Computed values

| crystal | symmetry | theory | result |
|---|---|---|---|
| Sr₃CaTe₄ | #65 | r2SCAN+rVV10 | elastic constant (C11) 68.2 GPa; elastic constant (C12) 11.5 GPa; elastic constant (C13) 33.7 GPa; elastic constant (C22) 90.4 GPa; elastic constant (C23) 11.6 GPa; elastic constant (C33) 67.9 GPa |
| CoRuF₆ | #1 | r2SCAN+U | elastic constant (C44) 21.3 GPa; elastic constant (C55) 41.2 GPa; elastic constant (C66) 49.3 GPa; elastic constant (C14) -2.6 GPa; elastic constant (C15) 1.6 GPa; elastic constant (C16) -4.7 GPa |